First-principles data

At the r2SCAN+rVV10 on rev-vdW-DF2 geometries level, an ordered monolayer of the alkene C8H3F5 (Si-H* + R-CH=CH2 → Si-CH2CH2R*, R = pentafluorophenyl) on H–Si(111) (one H on each surface Si) (2.61 × 10¹⁴ molecules/cm², 1 per cell) (remark: this kind of calculation missed its lab check; such changes were mostly too negative) shows a change in work function on coating (the step in the vacuum level, with no band bending) of 0.86 eV.
According to optB88-vdW on rev-vdW-DF2 geometries, an ordered monolayer of the phosphonic acid C10H6F17O3P (R-PO(OH)2 → RPO3H* + H*, R = 1H,1H,2H,2H-perfluorodecyl, H* on a surface anion) on bare hexagonal La2O3(0001) (3.74 molecules per nm², 2 per cell) (remark: this kind of calculation missed its lab check; such changes were mostly too negative; protons moved, so the layer isn't quite the equation's product; includes a rearrangement of the surface) has a change in work function on coating (the step in the vacuum level, with no band bending) of 1.85 eV.
According to r2SCAN+rVV10 on rev-vdW-DF2 geometries, an ordered monolayer of the alcohol C18H38O (R-OH → RO* + ½ H2, R = octadecyl) on pristine (110) face of NiAl (4.33 × 10¹⁴ molecules/cm², 1 per cell) (remark: this kind of calculation missed its lab check; such changes were mostly too negative) has a change in work function on coating of -2.02 eV.
At the r2SCAN+rVV10 on rev-vdW-DF2 geometries level, an ordered monolayer of the carboxylic acid C13H26O2 (R-COOH → RCOO* + H*, R = dodecyl, H* on a surface anion) on pristine (10-10) face of GaN (3.04 × 10¹⁴ molecules/cm², 1 per cell) (remark: this kind of calculation missed its lab check; such changes were mostly too negative) shows a change in work function on coating (the step in the vacuum level, with no band bending) of -1.25 eV.
At the optB88-vdW on rev-vdW-DF2 geometries level, an ordered monolayer of the thiol C6H6S (R-SH → RS* + ½ H2, R = phenyl) on clean Rh(111) (4.6 × 10¹⁴ molecules/cm², 2 per cell) (remark: this kind of calculation missed its lab check; such changes were mostly too negative; noisy by about 0.05 eV) shows a change in work function on coating of -2.21 eV.
At the r2SCAN+rVV10 on rev-vdW-DF2 geometries level, an ordered monolayer of the carboxylic acid C8H8O2 (R-COOH → RCOO* + H*, R = benzyl, H* on a surface anion) on pristine (111) face of Cu2O (4.84 × 10¹⁴ molecules/cm², 3 per cell) (remark: this kind of calculation missed its lab check; such changes were mostly too negative; a non-stoichiometric surface may be more stable; not every molecule is bonded to the surface; protons moved, so the layer isn't quite the equation's product; includes a rearrangement of the surface) shows a change in work function on coating (the step in the vacuum level, with no band bending) of -1.27 eV.
According to rev-vdW-DF2, an ordered monolayer of the phosphonic acid C11H23O3P (R-PO(OH)2 → RPO3H* + H*, R = undec-10-enyl, H* on a surface anion) on anatase-type TiO2 with a clean exposed (101) plane (5.17 × 10¹⁴ molecules/cm², 2 per cell) (remark: this kind of calculation missed its lab check; such changes were mostly too negative; protons moved, so the layer isn't quite the equation's product) has a change in work function on coating (the step in the vacuum level, with no band bending) of -1.16 eV.
At the rev-vdW-DF2 level, an ordered monolayer of the silanetriol C11H24O3Si (O-H* + R-Si(OH)3 → O-Si(OH)2R* + H2O, R = undec-10-enyl) on 4H-SiC(0001), with one OH on each top Si atom (4.07 molecules per nm², 1 per cell) (remark: this kind of calculation missed its lab check; on the hexagonally stacked one of this polytype's two terraces; such changes were mostly too negative; the silanes aren't cross-linked; the uncoated slab has two close forms, which differ in work function) shows a change in work function on coating (the step in the vacuum level, with no band bending) of 1.23 eV.
At the rev-vdW-DF2 level, an ordered monolayer of the alcohol C4H10O (R-OH → RO* + H*, R = butyl, H* on a surface anion) on pristine (10-10) face of AlN (4.32 × 10¹⁴ molecules/cm², 2 per cell) (remark: this kind of calculation missed its lab check; such changes were mostly too negative) shows a change in work function on coating (the step in the vacuum level, with no band bending) of -0.20 eV.
According to optB88-vdW on rev-vdW-DF2 geometries, an ordered monolayer of the alkyne C20H38 (R-C≡CH → RCC* + ½ H2, R = octadecyl) on pristine (110) face of RuAl (5.32 × 10¹⁴ molecules/cm², 2 per cell) (remark: this kind of calculation missed its lab check; r2SCAN+rVV10's magnetism here may be an artefact; such changes were mostly too negative; noisy by about 0.05 eV) has a change in work function on coating of -1.18 eV.
At the rev-vdW-DF2 level, an ordered monolayer of the thiol C18H38S (R-SH → RS* + ½ H2, R = octadecyl) on bare WC(0001), ending in W (5.47 × 10¹⁴ molecules/cm², 2 per cell) (remark: this kind of calculation missed its lab check; such changes were mostly too negative) shows a change in work function on coating of -2.47 eV.
According to BEEF-vdW on rev-vdW-DF2 geometries, an ordered monolayer of the thiol C8H18S (R-SH → RS* + ½ H2, R = octyl) on clean Ni(111) (4.81 × 10¹⁴ molecules/cm², 1 per cell) (remark: this kind of calculation missed its lab check; such changes were mostly too negative) has a change in work function on coating of -1.85 eV.
According to rev-vdW-DF2, an ordered monolayer of the phosphonic acid C12H24F3O3P (R-PO(OH)2 → RPO3H* + ½ H2, R = 12,12,12-trifluorododecyl) on pristine (100) face of TiN (3.2 × 10¹⁴ molecules/cm², 2 per cell) (remark: this kind of calculation missed its lab check; such changes were mostly too negative) has a change in work function on coating of 1.48 eV.
According to BEEF-vdW on rev-vdW-DF2 geometries, an ordered monolayer of C6H6O (R-OH → RO* + H*, R = phenyl, H* on a surface anion) on bare β-Ga2O3(010) (2.91 molecules per nm², 2 per cell) (remark: this kind of calculation missed its lab check; such changes were mostly too negative) has a change in work function on coating (the step in the vacuum level, with no band bending) of -0.96 eV.
According to BEEF-vdW on rev-vdW-DF2 geometries, an ordered monolayer of the phosphonic acid C12H27O3P (R-PO(OH)2 → RPO3H* + ½ H2, R = dodecyl) on bare Nb(110) (4.34 molecules per nm², 1 per cell) (remark: this kind of calculation missed its lab check; such changes were mostly too negative) has a change in work function on coating of -2.22 eV.
According to r2SCAN+rVV10 on rev-vdW-DF2 geometries, an ordered monolayer of the phosphonic acid C6H2F5O3P (R-PO(OH)2 → RPO3H* + ½ H2, R = pentafluorophenyl) on clean Al(111) (2.9 × 10¹⁴ molecules/cm², 1 per cell) (remark: this kind of calculation missed its lab check; such changes were mostly too negative; a thicker slab binds a little more weakly) has a change in work function on coating of -0.46 eV.
At the optB88-vdW on rev-vdW-DF2 geometries level, an ordered monolayer of the aminosilane C8H21NSi (O-H* + R-SiMe2(NMe2) → O-SiMe2R* + HNMe2, R = butyl) on hydroxylated rutile SnO2(110), with 4.7 terminal OH and 4.7 bridging OH per nm² (2.33 × 10¹⁴ molecules/cm², 1 per cell) (remark: this kind of calculation missed its lab check; sensitive to the slab's thickness; such changes were mostly too negative) shows a change in work function on coating (the step in the vacuum level, with no band bending) of -0.18 eV.
According to rev-vdW-DF2, an ordered monolayer of the phosphonic acid C6H7O3P (R-PO(OH)2 → RPO3* + H2, R = phenyl) on clean Ta(110) (3.72 × 10¹⁴ molecules/cm², 2 per cell) (remark: this kind of calculation missed its lab check; such changes were mostly too negative) has a change in work function on coating of -2.73 eV.
At the BEEF-vdW on rev-vdW-DF2 geometries level, an ordered monolayer of the sulfonic acid C6H6O3S (R-SO3H → RSO3* + ½ H2, R = phenyl) on clean Mo(110) (3.58 × 10¹⁴ molecules/cm², 1 per cell) (remark: this kind of calculation missed its lab check; such changes were mostly too negative) shows a change in work function on coating of -2.59 eV.
According to BEEF-vdW on rev-vdW-DF2 geometries, an ordered monolayer of the thiol C4H10S (R-SH → RS* + H*, R = butyl, H* on a surface anion) on pristine (110) face of RuO2 (2.55 × 10¹⁴ molecules/cm², 1 per cell) (remark: this kind of calculation missed its lab check; r2SCAN+rVV10's magnetism here may be an artefact; such changes were mostly too negative; without spin, though the layer may be magnetic) has a change in work function on coating of -0.83 eV.
At the rev-vdW-DF2 level, an ordered monolayer of the thiol C8H18S (R-SH → RS* + ½ H2, R = octyl) on bare β-Mo2N-type tetragonal W2N(001) (5.46 × 10¹⁴ molecules/cm², 1 per cell) (remark: this kind of calculation missed its lab check; such changes were mostly too negative) shows a change in work function on coating of -0.90 eV.
At the rev-vdW-DF2 level, an ordered monolayer of the amine C4H11N (R-NH2 → RNH2*, R = butyl) on bare Pd(111) (5.09 molecules per nm², 1 per cell) (remark: this kind of calculation missed its lab check; r2SCAN+rVV10's magnetism here may be an artefact; such changes were mostly too negative) shows a change in work function on coating of -3.18 eV.
According to BEEF-vdW on rev-vdW-DF2 geometries, an ordered monolayer of the phosphonic acid C6H7O3P (R-PO(OH)2 → RPO3H* + ½ H2, R = phenyl) on pristine (100) face of ZrN (4.77 × 10¹⁴ molecules/cm², 2 per cell) (remark: this kind of calculation missed its lab check; such changes were mostly too negative) has a change in work function on coating of 0.09 eV.
According to optB88-vdW on rev-vdW-DF2 geometries, an ordered monolayer of the sulfonic acid C6H6O3S (R-SO3H → RSO3* + ½ H2, R = phenyl) on clean Ru(0001) (4.54 × 10¹⁴ molecules/cm², 2 per cell) (remark: this kind of calculation missed its lab check; such changes were mostly too negative; noisy by about 0.05 eV) has a change in work function on coating of -2.99 eV.
According to optB88-vdW on rev-vdW-DF2 geometries, an ordered monolayer of the phosphonic acid C8H19O3P (R-PO(OH)2 → RPO3H* + ½ H2, R = octyl) on bare TiC(100) (3.57 molecules per nm², 1 per cell) (remark: this kind of calculation missed its lab check; such changes were mostly too negative; noisy by about 0.05 eV) has a change in work function on coating of -0.16 eV.
At the optB88-vdW on rev-vdW-DF2 geometries level, an ordered monolayer of the thiol C2H6S (R-SH → RS* + H*, R = ethyl, H* on a surface anion) on bare wurtzite ZnO(10-10) (3.98 × 10¹⁴ molecules/cm², 2 per cell) (remark: this kind of calculation missed its lab check; such changes were mostly too negative) shows a change in work function on coating (the step in the vacuum level, with no band bending) of -0.67 eV.
At the rev-vdW-DF2 level, an ordered monolayer of the thiol C12H26S (R-SH → RS* + ½ H2, R = dodecyl) on bare CoSi2(111), ending in a Si-Co-Si trilayer (3.28 molecules per nm², 2 per cell) (remark: this kind of calculation missed its lab check; such changes were mostly too negative) shows a change in work function on coating of -1.53 eV.
According to BEEF-vdW on rev-vdW-DF2 geometries, an ordered monolayer of the thiol C6H6S (R-SH → RS* + H*, R = phenyl, H* on a surface anion) on bare tetragonal SrTiO3(001), TiO2-ended (4.95 molecules per nm², 3 per cell) (remark: this kind of calculation missed its lab check; such changes were mostly too negative; not every molecule is bonded to the surface; protons moved, so the layer isn't quite the equation's product) has a change in work function on coating (the step in the vacuum level, with no band bending) of 0.46 eV.
At the r2SCAN+rVV10 on rev-vdW-DF2 geometries level, an ordered monolayer of the amine C12H27N (R-NH2 → RNH2*, R = dodecyl) on clean Pt(111) (3.75 × 10¹⁴ molecules/cm², 1 per cell) (remark: this kind of calculation missed its lab check; such changes were mostly too negative) shows a change in work function on coating of -3.20 eV.
At the BEEF-vdW on rev-vdW-DF2 geometries level, an ordered monolayer of the thiol C4H10S (R-SH → RS* + ½ H2, R = butyl) on adsorbate-free θ-phase TaN(0001) with Ta as the top layer (5.38 × 10¹⁴ molecules/cm², 2 per cell) (remark: this kind of calculation missed its lab check; such changes were mostly too negative) shows a change in work function on coating of -2.50 eV.
At the optB88-vdW on rev-vdW-DF2 geometries level, an ordered monolayer of the sulfonic acid C18H38O3S (R-SO3H → RSO3* + H*, R = octadecyl, H* on a surface anion) on (001) face of bare monoclinic ZrO2 (3.73 × 10¹⁴ molecules/cm², 1 per cell) (remark: this kind of calculation missed its lab check; such changes were mostly too negative; the surface may rebuild to a lower form) shows a change in work function on coating (the step in the vacuum level, with no band bending) of -0.94 eV.
According to r2SCAN+rVV10 on rev-vdW-DF2 geometries, an ordered monolayer of the phosphonic acid C12H24F3O3P (R-PO(OH)2 → RPO3H* + ½ H2, R = 12,12,12-trifluorododecyl) on clean Cu(100) (3.16 × 10¹⁴ molecules/cm², 1 per cell) (remark: this kind of calculation missed its lab check; such changes were mostly too negative) has a change in work function on coating of -0.55 eV.